When HfZrN2O in I4mm is calculated with r2SCAN meta-GGA, the energy of mixing from Zr2N2O and Hf2N2O in the I4/mmm structure is 1.493 meV/atom.
We ran r2SCAN meta-GGA on HfZr₃N₄O₂ in Amm2 and found that its energy of mixing from Zr2N2O and Hf2N2O in the I4/mmm structure is 1.267 meV/atom.